{"formula": "HfO₂", "sg": "Pca2₁, No. 29", "case": "Y_Hf-F_O associate, charge -1, spin 1/2, on the O site with 3 Hf at a mean 2.10 Å, about C1 symmetry, nucleus: F with 2 Hf at 2.16 to 2.20 Å and 1 Y at 2.36 Å, part of the defect, 2.16 Å from the atom with the most spin", "xc": "HSE06", "remark": "this charge is never the stable one; the electron may be partly the host's own; in a test radical the isotropic part was over 25% off the all-electron value", "principal ¹⁹F hyperfine value (smallest in size) [MHz]": 3.49, "principal ¹⁹F hyperfine value (middle in size) [MHz]": -6.92, "principal ¹⁹F hyperfine value (largest in size) [MHz]": -8.50, "core-polarization part of the isotropic ¹⁹F hyperfine coupling [MHz]": -0.50}
{"formula": "tetragonal rutile SnO₂", "case": "Zn_Sn-F_O associate, charge 0, spin 1/2, about Cs symmetry, nucleus: F with 2 Sn at 2.11 to 2.12 Å, part of the defect, 3.33 Å from the atom with the most spin", "xc": "HSE06", "remark": "in a test radical the isotropic part was over 25% off the all-electron value", "principal ¹⁹F hyperfine value (smallest in size) [MHz]": 0.29, "principal ¹⁹F hyperfine value (middle in size) [MHz]": -3.74, "principal ¹⁹F hyperfine value (largest in size) [MHz]": -3.99, "core-polarization part of the isotropic ¹⁹F hyperfine coupling [MHz]": 0.43}